According to DFT (r2SCAN), H interstitial adjacent to the As-terminated GaAs(001)/Al2O3 interface (7.3 Å into the GaAs from interface 2, the lower As-terminated (001) face of GaAs against Al2O3, bonded to 1 As + 1 Ga at charge +1, bonded to 1 Ga at charge -1) (remark: one site in one model; its depth differs with its charge; the same calculation in HSE06 missed its lab check) has a transition level above valence band of GaAs (+1/-1) of 0.62 eV.